DFT results

LiZnPO4 [Pnma]
functional: PBEsol
density: 3.937 g/cm³
mean distance to the nearest neighbour: 1.696 Å
lattice constant a: 10.14 Å
lattice constant b: 5.920 Å
lattice constant c: 4.702 Å
mean distance from the Zn site to its 6 nearest neighbours: 2.115 Å

RuCo [R-3m]
functional: PBEsol
remark: not the ground state
density: 11.21 g/cm³
mean distance to the nearest neighbour: 2.541 Å
lattice constant a: 2.579 Å
lattice constant c: 12.35 Å
mean distance from the Ru site to its 12 nearest neighbours: 2.560 Å

K<sub>2</sub>SiO<sub>3</sub> [Cmc2<sub>1</sub>]
functional: PBEsol
density: 2.564 g/cm³
mean distance to the nearest neighbour: 1.972 Å
lattice constant a: 11.55 Å
lattice constant b: 6.536 Å
lattice constant c: 5.293 Å
mean distance from the K site to its 5 nearest neighbours: 2.699 Å
measured: K2SiO3 (phase not stated): density 2.27 g/cm³

SnSeO<sub>5</sub> [Pnma]
functional: PBE
density: 3.881 g/cm³
mean distance to the nearest neighbour: 1.734 Å
lattice constant a: 12.02 Å
lattice constant b: 5.607 Å
lattice constant c: 7.049 Å
mean distance from the Se site to its 4 nearest neighbours: 1.664 Å